Relaxed structures from a DFT study of SiHCl3 adsorbed on Si-terminated PtSi(011) (axes b < a < c) precovered with 3.8 CH3 per nm²

They can include metastable forms and reference structures, such as a clean host or a free molecule. Learned potentials proposed many of the starting structures, and made any amorphous part.

A slab (C6Cl3H19Pt48Si49), relaxed in rev-vdW-DF2 with the first 48 atoms held:
125
Lattice="13.2958 0 0 -5.9615 11.8844 0 0 0 25" pbc="T T F"
Si 6.135 1.099 6
Si 12.101 1.52 6
Si 1.321 4.07 6
Si 7.286 4.491 6
Si -3.494 7.041 6
Si 2.472 7.462 6
Si 4.988 10.012 6
Si -2.342 10.433 6
Pt 3.877 0.831 6.859
Pt 8.06 2.352 6.859
Pt -0.938 3.802 6.859
Pt 3.245 5.323 6.859
Pt 7.544 6.773 6.859
Pt -1.569 8.294 6.859
Pt 2.729 9.744 6.859
Pt 6.912 11.265 6.859
Pt 10.164 0.376 7.21
Pt 1.167 1.826 7.21
Pt 5.35 3.347 7.21
Pt 9.648 4.797 7.21
Pt 0.535 6.318 7.21
Pt 4.834 7.768 7.21
Pt -4.279 9.289 7.21
Pt 0.019 10.739 7.21
Si 7.906 0.108 8.069
Si 10.422 2.658 8.069
Si 3.091 3.079 8.069
Si 5.607 5.629 8.069
Si -1.723 6.051 8.069
Si 0.793 8.601 8.069
Si 6.758 9.022 8.069
Si -4.021 11.572 8.069
Si 4.608 0.151 9.099
Si 7.124 2.701 9.099
Si -0.206 3.122 9.099
Si 2.31 5.672 9.099
Si 8.275 6.093 9.099
Si -2.505 8.643 9.099
Si 3.461 9.065 9.099
Si 5.977 11.615 9.099
Pt 0.567 0.984 9.958
Pt 4.866 2.433 9.958
Pt 9.049 3.955 9.958
Pt 0.051 5.405 9.958
Pt 4.234 6.926 9.958
Pt 8.533 8.376 9.958
Pt -0.58 9.897 9.958
Pt 3.719 11.347 9.958
Pt 6.939 0.477 10.268
Pt 11.181 1.961 10.271
Pt 2.127 3.442 10.271
Pt 6.37 4.927 10.266
Pt -2.692 6.416 10.263
Pt 1.543 7.905 10.254
Pt 5.8 9.382 10.254
Pt -3.259 10.874 10.272
Si 2.85 1.298 11.085
Si 8.935 1.648 11.085
Si -1.965 4.273 11.086
Si 4.129 4.612 11.081
Si 6.524 7.236 11.113
Si -0.697 7.588 11.108
Si 1.68 10.214 11.087
Si 7.801 10.541 11.09
Si -0.453 1.203 12.299
Si 5.506 1.627 12.301
Si 8.034 4.183 12.305
Si 0.697 4.577 12.293
Si 3.231 7.121 12.283
Si 9.187 7.578 12.296
Si -1.587 10.115 12.288
Si 4.346 10.555 12.29
Pt 0.896 6.884 13.009
Pt 5.187 8.347 13.014
Pt 10.496 0.972 13.069
Pt 1.536 2.385 13.071
Pt 5.695 3.937 13.071
Pt 10.022 5.374 13.054
Pt 2.401 9.305 13.146
Pt -3.929 9.882 13.086
Pt 6.66 10.784 13.146
Pt 0.387 11.319 13.095
Pt 3.563 0.403 13.165
Pt 7.815 1.889 13.166
Pt -1.261 3.383 13.174
Pt 3.016 4.833 13.166
Pt 7.24 6.361 13.216
Pt -1.809 7.835 13.202
Si 1.282 0.151 14.13
Si 3.8 2.694 14.145
Si 9.76 3.131 14.138
Si -1.012 5.692 14.13
Si 4.965 6.099 14.128
Si 7.464 8.643 14.136
Si 0.135 9.046 14.121
Si 2.645 11.62 14.13
C 0.804 0.31 15.949
H -0.189 0.777 16.022
C 4.19 2.435 15.975
C 9.357 3.375 15.968
C -0.635 5.517 15.97
C 4.614 6.386 15.959
H 3.854 10.604 16.044
H -1.73 10.72 15.984
C 3.003 11.296 15.953
H 5.243 2.134 16.082
H 8.735 4.275 16.085
H 0.084 4.702 16.136
H 3.576 6.724 16.1
H -0.206 6.458 16.346
H 5.298 7.159 16.341
H 3.557 1.65 16.41
H 8.805 2.515 16.372
H 2.124 10.841 16.433
H -5.201 11.198 16.417
H 9.22 0.347 16.473
H 1.524 0.935 16.497
H 4.028 3.368 16.535
H 10.285 3.506 16.545
H -1.559 5.305 16.528
H 4.771 5.46 16.531
Cl -3.185 8.424 17.036
Si -1.879 9.983 17.257
Cl -0.064 9.26 17.893
Cl -2.596 11.255 18.701

A slab (C6Cl3H19Pt48Si49), relaxed in rev-vdW-DF2 with the first 48 atoms held:
125
Lattice="13.2958 0 0 -5.9615 11.8844 0 0 0 25" pbc="T T F"
Si 6.135 1.099 6
Si 12.101 1.52 6
Si 1.321 4.07 6
Si 7.286 4.491 6
Si -3.494 7.041 6
Si 2.472 7.462 6
Si 4.988 10.012 6
Si -2.342 10.433 6
Pt 3.877 0.831 6.859
Pt 8.06 2.352 6.859
Pt -0.938 3.802 6.859
Pt 3.245 5.323 6.859
Pt 7.544 6.773 6.859
Pt -1.569 8.294 6.859
Pt 2.729 9.744 6.859
Pt 6.912 11.265 6.859
Pt 10.164 0.376 7.21
Pt 1.167 1.826 7.21
Pt 5.35 3.347 7.21
Pt 9.648 4.797 7.21
Pt 0.535 6.318 7.21
Pt 4.834 7.768 7.21
Pt -4.279 9.289 7.21
Pt 0.019 10.739 7.21
Si 7.906 0.108 8.069
Si 10.422 2.658 8.069
Si 3.091 3.079 8.069
Si 5.607 5.629 8.069
Si -1.723 6.051 8.069
Si 0.793 8.601 8.069
Si 6.758 9.022 8.069
Si -4.021 11.572 8.069
Si 4.608 0.151 9.099
Si 7.124 2.701 9.099
Si -0.206 3.122 9.099
Si 2.31 5.672 9.099
Si 8.275 6.093 9.099
Si -2.505 8.643 9.099
Si 3.461 9.065 9.099
Si 5.977 11.615 9.099
Pt 0.567 0.984 9.958
Pt 4.866 2.433 9.958
Pt 9.049 3.955 9.958
Pt 0.051 5.405 9.958
Pt 4.234 6.926 9.958
Pt 8.533 8.376 9.958
Pt -0.58 9.897 9.958
Pt 3.719 11.347 9.958
Pt 6.939 0.476 10.268
Pt 11.181 1.961 10.27
Pt 2.127 3.442 10.272
Pt 6.37 4.927 10.266
Pt -2.692 6.416 10.263
Pt 1.543 7.905 10.255
Pt 5.8 9.382 10.253
Pt -3.259 10.874 10.272
Si 2.85 1.298 11.085
Si 8.935 1.648 11.084
Si -1.965 4.274 11.086
Si 4.129 4.612 11.082
Si 6.524 7.236 11.113
Si -0.697 7.588 11.108
Si 1.68 10.214 11.087
Si 7.801 10.541 11.09
Si -0.452 1.203 12.299
Si 5.506 1.627 12.3
Si 8.034 4.184 12.305
Si 0.698 4.577 12.293
Si 3.231 7.121 12.283
Si 9.187 7.578 12.296
Si -1.588 10.115 12.288
Si 4.346 10.555 12.29
Pt 0.896 6.884 13.011
Pt 5.187 8.348 13.012
Pt 10.496 0.972 13.068
Pt 1.536 2.385 13.073
Pt 5.696 3.937 13.071
Pt 10.022 5.373 13.054
Pt 2.401 9.306 13.147
Pt -3.929 9.881 13.085
Pt 6.659 10.784 13.146
Pt 0.387 11.32 13.095
Pt 3.563 0.403 13.165
Pt 7.815 1.889 13.166
Pt -1.26 3.382 13.172
Pt 3.016 4.833 13.168
Pt 7.24 6.361 13.216
Pt -1.809 7.834 13.202
Si 1.281 0.15 14.13
Si 3.802 2.694 14.145
Si 9.761 3.131 14.138
Si -1.012 5.691 14.13
Si 4.964 6.1 14.128
Si 7.464 8.643 14.136
Si 0.135 9.047 14.122
Si 2.645 11.621 14.13
C 0.801 0.305 15.949
H -0.192 0.774 16.02
C 4.204 2.425 15.97
C 9.37 3.366 15.973
C -0.639 5.511 15.97
C 4.609 6.397 15.957
H 3.861 10.624 16.049
H -1.738 10.725 15.982
C 3.002 11.306 15.954
H 5.226 2.025 16.06
H 8.84 4.321 16.113
H 0.107 4.718 16.129
H 3.572 6.738 16.092
H 5.293 7.17 16.337
H 3.508 1.709 16.43
H 8.731 2.555 16.35
H -0.242 6.461 16.358
H 2.126 10.844 16.434
H -5.207 11.192 16.413
H 9.207 0.361 16.47
H 1.52 0.927 16.501
H 4.145 3.375 16.521
H -1.557 5.26 16.521
H 4.762 5.474 16.537
H 10.303 3.387 16.556
Cl -3.188 8.426 17.035
Si -1.885 9.988 17.255
Cl -0.068 9.269 17.891
Cl -2.603 11.258 18.7

A slab (C6Cl3H19Pt48Si49), relaxed in rev-vdW-DF2 with the first 48 atoms held:
125
Lattice="13.2958 0 0 -5.9615 11.8844 0 0 0 25" pbc="T T F"
Si 6.135 1.099 6
Si 12.101 1.52 6
Si 1.321 4.07 6
Si 7.286 4.491 6
Si -3.494 7.041 6
Si 2.472 7.462 6
Si 4.988 10.012 6
Si -2.342 10.433 6
Pt 3.877 0.831 6.859
Pt 8.06 2.352 6.859
Pt -0.938 3.802 6.859
Pt 3.245 5.323 6.859
Pt 7.544 6.773 6.859
Pt -1.569 8.294 6.859
Pt 2.729 9.744 6.859
Pt 6.912 11.265 6.859
Pt 10.164 0.376 7.21
Pt 1.167 1.826 7.21
Pt 5.35 3.347 7.21
Pt 9.648 4.797 7.21
Pt 0.535 6.318 7.21
Pt 4.834 7.768 7.21
Pt -4.279 9.289 7.21
Pt 0.019 10.739 7.21
Si 7.906 0.108 8.069
Si 10.422 2.658 8.069
Si 3.091 3.079 8.069
Si 5.607 5.629 8.069
Si -1.723 6.051 8.069
Si 0.793 8.601 8.069
Si 6.758 9.022 8.069
Si -4.021 11.572 8.069
Si 4.608 0.151 9.099
Si 7.124 2.701 9.099
Si -0.206 3.122 9.099
Si 2.31 5.672 9.099
Si 8.275 6.093 9.099
Si -2.505 8.643 9.099
Si 3.461 9.065 9.099
Si 5.977 11.615 9.099
Pt 0.567 0.984 9.958
Pt 4.866 2.433 9.958
Pt 9.049 3.955 9.958
Pt 0.051 5.405 9.958
Pt 4.234 6.926 9.958
Pt 8.533 8.376 9.958
Pt -0.58 9.897 9.958
Pt 3.719 11.347 9.958
Pt 6.941 0.475 10.269
Pt 11.18 1.958 10.267
Pt 2.132 3.438 10.257
Pt 6.37 4.931 10.269
Pt -2.69 6.415 10.265
Pt 1.554 7.901 10.264
Pt 5.79 9.387 10.271
Pt -3.267 10.877 10.257
Si 2.84 1.296 11.119
Si 8.937 1.645 11.079
Si -1.968 4.271 11.074
Si 4.133 4.598 11.09
Si 6.514 7.243 11.086
Si -0.69 7.587 11.077
Si 1.705 10.212 11.083
Si 7.79 10.558 11.116
Si -0.456 1.195 12.279
Si 5.507 1.621 12.286
Si 8.029 4.163 12.302
Si 0.671 4.607 12.293
Si 3.226 7.14 12.294
Si 9.178 7.561 12.286
Si -1.579 10.111 12.304
Si 4.376 10.531 12.307
Pt 10.495 0.959 13.049
Pt 1.511 2.419 13.026
Pt -3.919 9.87 13.027
Pt 5.696 3.932 13.087
Pt 10.008 5.361 13.062
Pt 0.875 6.906 13.059
Pt 5.21 8.329 13.079
Pt 0.4 11.301 13.058
Pt 3.56 0.395 13.198
Pt 7.818 1.871 13.157
Pt -1.277 3.372 13.151
Pt 2.993 4.849 13.15
Pt 7.23 6.35 13.171
Pt -1.805 7.808 13.157
Pt 2.419 9.312 13.161
Pt 6.675 10.803 13.212
Si 3.781 2.7 14.125
Si 9.757 3.122 14.137
Si -1.025 5.665 14.131
Si 4.956 6.083 14.135
Si 7.477 8.654 14.13
Si 0.145 9.062 14.13
Si 2.657 11.61 14.137
Si 1.271 0.155 14.161
C 9.364 3.35 15.971
C -0.636 5.406 15.963
C 4.544 6.203 15.972
C 7.882 8.476 15.964
C -0.231 9.259 15.973
C 3.061 11.332 15.962
H 8.285 3.525 16.101
H 0.446 5.243 16.084
H 3.64 6.814 16.117
H 8.672 7.723 16.105
H -1.317 9.331 16.134
H 4.125 11.068 16.056
H -2.213 11.826 16.278
H 9.905 4.22 16.37
H -1.164 4.528 16.361
H 4.365 5.195 16.377
H 8.233 9.443 16.353
H 0.244 10.169 16.365
H 2.459 10.514 16.382
H 8.827 0.362 16.541
H 9.655 2.456 16.541
H -0.931 6.293 16.543
H 5.376 6.665 16.523
H 6.991 8.169 16.531
H 0.152 8.39 16.53
Cl 5.989 1.61 17.086
Si 4.15 0.771 17.431
Cl 2.769 2.253 17.741
Cl -1.697 11.49 19.115

A slab (C6Cl3H19Pt48Si49), relaxed in rev-vdW-DF2 with the first 48 atoms held:
125
Lattice="13.2958 0 0 -5.9615 11.8844 0 0 0 25" pbc="T T F"
Si 6.135 1.099 6
Si 12.101 1.52 6
Si 1.321 4.07 6
Si 7.286 4.491 6
Si -3.494 7.041 6
Si 2.472 7.462 6
Si 4.988 10.012 6
Si -2.342 10.433 6
Pt 3.877 0.831 6.859
Pt 8.06 2.352 6.859
Pt -0.938 3.802 6.859
Pt 3.245 5.323 6.859
Pt 7.544 6.773 6.859
Pt -1.569 8.294 6.859
Pt 2.729 9.744 6.859
Pt 6.912 11.265 6.859
Pt 10.164 0.376 7.21
Pt 1.167 1.826 7.21
Pt 5.35 3.347 7.21
Pt 9.648 4.797 7.21
Pt 0.535 6.318 7.21
Pt 4.834 7.768 7.21
Pt -4.279 9.289 7.21
Pt 0.019 10.739 7.21
Si 7.906 0.108 8.069
Si 10.422 2.658 8.069
Si 3.091 3.079 8.069
Si 5.607 5.629 8.069
Si -1.723 6.051 8.069
Si 0.793 8.601 8.069
Si 6.758 9.022 8.069
Si -4.021 11.572 8.069
Si 4.608 0.151 9.099
Si 7.124 2.701 9.099
Si -0.206 3.122 9.099
Si 2.31 5.672 9.099
Si 8.275 6.093 9.099
Si -2.505 8.643 9.099
Si 3.461 9.065 9.099
Si 5.977 11.615 9.099
Pt 0.567 0.984 9.958
Pt 4.866 2.433 9.958
Pt 9.049 3.955 9.958
Pt 0.051 5.405 9.958
Pt 4.234 6.926 9.958
Pt 8.533 8.376 9.958
Pt -0.58 9.897 9.958
Pt 3.719 11.347 9.958
Pt 6.939 0.473 10.268
Pt 11.181 1.957 10.264
Pt 2.132 3.443 10.256
Pt 6.358 4.934 10.252
Pt -2.69 6.417 10.266
Pt 1.553 7.903 10.266
Pt 5.793 9.39 10.27
Pt -3.261 10.869 10.27
Si 2.852 1.297 11.111
Si 8.941 1.642 11.075
Si -1.965 4.271 11.076
Si 4.123 4.609 11.119
Si 6.496 7.24 11.094
Si -0.691 7.588 11.084
Si 1.705 10.212 11.077
Si 7.794 10.555 11.087
Si -0.45 1.192 12.287
Si 5.516 1.609 12.278
Si 8.059 4.152 12.294
Si 0.693 4.608 12.303
Si 3.229 7.134 12.289
Si 9.177 7.567 12.296
Si -1.601 10.115 12.307
Si 4.365 10.527 12.301
Pt 1.525 2.409 13.021
Pt 5.724 3.919 13.005
Pt 10.507 0.95 13.06
Pt 10.022 5.362 13.066
Pt 0.871 6.912 13.051
Pt 5.204 8.339 13.093
Pt -3.943 9.875 13.076
Pt 0.395 11.293 13.051
Pt 3.569 0.406 13.205
Pt 7.828 1.856 13.154
Pt -1.266 3.371 13.154
Pt 3.003 4.85 13.203
Pt 7.228 6.334 13.154
Pt -1.813 7.82 13.164
Pt 2.412 9.311 13.151
Pt 6.678 10.794 13.174
Si 1.293 0.164 14.132
Si 3.797 2.692 14.14
Si 9.766 3.106 14.133
Si -1.011 5.675 14.13
Si 7.462 8.64 14.136
Si 0.136 9.063 14.136
Si 2.658 11.604 14.137
Si 4.952 6.079 14.156
C 0.962 0.452 15.966
C 9.37 3.326 15.969
C -0.618 5.408 15.958
C 7.777 8.322 15.969
C -0.258 9.279 15.972
C 3.057 11.327 15.962
H -0.055 0.848 16.108
H 5.787 4.006 16.133
H 8.776 4.243 16.108
H 0.046 4.538 16.072
H 8.721 7.77 16.096
H -0.809 10.22 16.119
H 3.783 10.505 16.054
H -0.878 8.45 16.343
H 9.459 0.349 16.402
H 1.689 1.179 16.357
H 8.793 2.474 16.356
H -0.106 6.289 16.372
H 6.954 7.723 16.387
H -1.543 5.23 16.527
H 7.845 9.271 16.519
H 2.148 11.067 16.522
H -4.9 11.397 16.53
H 10.301 3.418 16.55
H 0.674 9.313 16.558
Cl 5.905 1.291 17.191
Si 5.47 3.287 17.384
Cl 3.489 3.514 17.864
Cl 6.608 4.058 18.908

A slab (C6Cl3H19Pt48Si49), relaxed in rev-vdW-DF2 with the first 48 atoms held:
125
Lattice="13.2958 0 0 -5.9615 11.8844 0 0 0 25" pbc="T T F"
Si 6.135 1.099 6
Si 12.101 1.52 6
Si 1.321 4.07 6
Si 7.286 4.491 6
Si -3.494 7.041 6
Si 2.472 7.462 6
Si 4.988 10.012 6
Si -2.342 10.433 6
Pt 3.877 0.831 6.859
Pt 8.06 2.352 6.859
Pt -0.938 3.802 6.859
Pt 3.245 5.323 6.859
Pt 7.544 6.773 6.859
Pt -1.569 8.294 6.859
Pt 2.729 9.744 6.859
Pt 6.912 11.265 6.859
Pt 10.164 0.376 7.21
Pt 1.167 1.826 7.21
Pt 5.35 3.347 7.21
Pt 9.648 4.797 7.21
Pt 0.535 6.318 7.21
Pt 4.834 7.768 7.21
Pt -4.279 9.289 7.21
Pt 0.019 10.739 7.21
Si 7.906 0.108 8.069
Si 10.422 2.658 8.069
Si 3.091 3.079 8.069
Si 5.607 5.629 8.069
Si -1.723 6.051 8.069
Si 0.793 8.601 8.069
Si 6.758 9.022 8.069
Si -4.021 11.572 8.069
Si 4.608 0.151 9.099
Si 7.124 2.701 9.099
Si -0.206 3.122 9.099
Si 2.31 5.672 9.099
Si 8.275 6.093 9.099
Si -2.505 8.643 9.099
Si 3.461 9.065 9.099
Si 5.977 11.615 9.099
Pt 0.567 0.984 9.958
Pt 4.866 2.433 9.958
Pt 9.049 3.955 9.958
Pt 0.051 5.405 9.958
Pt 4.234 6.926 9.958
Pt 8.533 8.376 9.958
Pt -0.58 9.897 9.958
Pt 3.719 11.347 9.958
Pt 6.939 0.473 10.268
Pt 11.181 1.957 10.264
Pt 2.132 3.443 10.256
Pt 6.358 4.934 10.252
Pt -2.69 6.417 10.266
Pt 1.553 7.903 10.266
Pt 5.793 9.39 10.27
Pt -3.261 10.869 10.27
Si 2.852 1.298 11.111
Si 8.941 1.642 11.075
Si -1.965 4.271 11.077
Si 4.123 4.608 11.119
Si 6.496 7.24 11.095
Si -0.691 7.588 11.083
Si 1.705 10.212 11.077
Si 7.794 10.555 11.087
Si -0.45 1.192 12.287
Si 5.516 1.609 12.279
Si 8.059 4.152 12.294
Si 0.693 4.607 12.303
Si 3.229 7.133 12.289
Si 9.176 7.566 12.296
Si -1.601 10.115 12.307
Si 4.365 10.527 12.3
Pt 1.524 2.408 13.022
Pt 5.725 3.919 13.005
Pt 0.871 6.911 13.05
Pt 0.395 11.293 13.05
Pt 10.507 0.949 13.061
Pt 10.023 5.362 13.066
Pt 5.204 8.338 13.094
Pt -3.943 9.874 13.076
Pt 3.569 0.406 13.205
Pt 7.829 1.856 13.154
Pt -1.266 3.371 13.154
Pt 3.003 4.849 13.204
Pt 7.228 6.333 13.154
Pt -1.813 7.82 13.163
Pt 2.412 9.31 13.15
Pt 6.678 10.794 13.174
Si 1.293 0.163 14.132
Si 3.797 2.692 14.142
Si 9.766 3.106 14.133
Si -1.011 5.674 14.13
Si 7.461 8.639 14.136
Si 0.137 9.062 14.135
Si 2.658 11.603 14.136
Si 4.952 6.077 14.157
C 0.962 0.448 15.966
C 9.374 3.323 15.971
C -0.616 5.409 15.957
C 7.776 8.323 15.969
C -0.253 9.273 15.974
H 3.842 10.557 16.044
C 3.056 11.322 15.96
H -0.057 0.837 16.11
H 8.832 4.269 16.122
H 0.1 4.58 16.064
H 8.723 7.778 16.098
H -0.722 10.255 16.139
H 5.737 4.018 16.153
H 8.748 2.499 16.343
H -0.947 8.495 16.321
H 9.381 0.366 16.425
H 1.685 1.181 16.356
H -0.163 6.314 16.386
H 6.956 7.72 16.386
H -1.532 5.166 16.517
H 7.837 9.273 16.519
H 2.165 10.979 16.504
H -4.892 11.395 16.53
H 10.306 3.352 16.557
H 0.673 9.213 16.567
Cl 5.941 1.289 17.164
Si 5.452 3.268 17.394
Cl 3.471 3.43 17.897
Cl 6.584 4.044 18.92
